Simulation summary

monoclinic K$_{3}$Fr$_{2}$I$_{2}$Br$_{3}$ in C2/m was studied in r²SCAN, where its mean first-shell distance at the K site equals 3.370 angstrom.